* antiparallel SnSe₂ bilayer undergoing an interlayer translation from the AbC AcB to the AbC BaC registry, P⊥ = 4 GPa, sites bottom → top, anions uppercase: rev-vdW-DF2 (remark: not checked against measurements; sensitive to the choice of valence shells) barrier to relative in-plane translation of the layers 70.28 meV per unit cell, barrier height per unit area along the sliding path 5.508 meV/Å^2, maximum interlayer shear stress 1245 MPa